At the PBEsol level, ZrV₃In₂C₂ (#156) shows an electrical resistivity at 300 K of 67.4 micro-ohm cm.
At the GW (G0W0@r2SCAN) level, ZnSiO3 (R3c) shows a calculated Eg (direct) of 6.397 eV.
According to MACE-MPA-0 (machine-learned potential), Ta₂NbWRu₂ (#65) (external pressure of 10 GPa) (remark: without LO-TO splitting) has a highest Γ-point phonon frequency of 229 cm⁻¹.
According to MS1, Mg₂B₃ (#12) has a DOS near EF (about ±0.4 eV) of 0.353 states/eV per atom.